Simulation summary

- clean Cu(111) surface versus an a-HfO<sub>2</sub> surface with 6.7 OH groups per nm², initial uptake of tetrakis(tert-butoxo)hafnium after the inhibitor (dimethylamino)trimethylsilane (100 Pa; a layer with a one-molecule gap in each cell wherever it stays), precursor at 10 Pa: transition-state theory on rev-vdW-DF2//r2SCAN+rVV10 (no better than guessing on published processes) (remark: this method missed its lab check on sticking probabilities; first steps on ideal surfaces, not a film's selectivity; one patch of a glass that a learned potential made; this approach missed its lab check on selectivity; uptake on HfO2 is rough) orders of magnitude by which uptake on Cu(111) is faster than on HfO<sub>2</sub> at 150 °C 12.7